Calculated properties

| Formula | Space group | Method | Result |
|---|---|---|---|
| CsInBr2 | Imma | r²SCAN | formation energy -1.37 eV per atom |
| Na2PtH4 | I4/mmm | HSE | calculated band gap 3.22 eV |